| compound | symmetry | case | method | remark | result |
|---|---|---|---|---|---|
| Mg4SO3 | Amm2 | - | r2SCAN meta-GGA | doubtful | mh* (harmonic average over directions) 0.784 mₑ |
| NaAlAsH | P63mc | at 9 GPa | r2SCAN meta-GGA | - | mean atomic volume 15.6 Å³/atom |
| B2 Rh1 | Pmmn | - | AM05 | - | mean atomic volume 9.0 Å³/atom |
| B1 Mg1 N2 Na1 | I-4m2 | -2.25% [001] uniaxial strain | DFT (PBEsol) | without LO-TO splitting | highest optical phonon frequency at Γ 1690 1/cm |
| ordered Cd0.25Zn0.75S0.75Te0.25 | Cm | -1.5% [100] uniaxial strain | HSE06 hybrid DFT | - | mean atomic volume 23.3 Å³/atom |
| Pd3 W1 | I4/mmm | - | AM05 | - | density of states N(E) averaged over approximately EF ± 0.2 eV 0.649 states/eV per atom; average electron speed at the Fermi level 3.920 10⁵ m/s |
| aluminium monoxycarbide (Al2CO) | P-4m2 | (001) in-plane biaxial strain of +1.5% | revM11 | - | calculated lowest direct band-gap energy E_dir 7.819 eV |
| Ba1 Ca2 P2 | P-3m1 | +3% [11-20] uniaxial strain | rev-vdW-DF2 | - | E_strain 4.611 meV atom⁻¹; uniaxial stress σ (positive in tension) 1.600 GPa |
| Ir1 La2 Mg4 Pd1 | Amm2 | - | HSE12+SOC | - | mean atomic volume 23.4 Å³/atom |
| Mg5ZnO6 | P-4m2 | at 6 GPa | r2SCAN meta-GGA | - | calculated lowest direct band-gap energy E_dir 2.932 eV |
| CsNaCdS2 | P3m1 | - | PET-MAD-S 1.6 (machine-learned potential) | - | VRH shear modulus G 16.24 GPa; Hill-averaged Young's modulus 41.31 GPa; stiffness matrix element C11 51.49 GPa; stiffness matrix element C12 25.54 GPa; stiffness matrix element C13 15.28 GPa; stiffness matrix element C33 56.48 GPa |
| In3 N2 P1 | I-4m2 | - | DFT (PBEsol) | - | E_f 0.05 eV atom⁻¹ |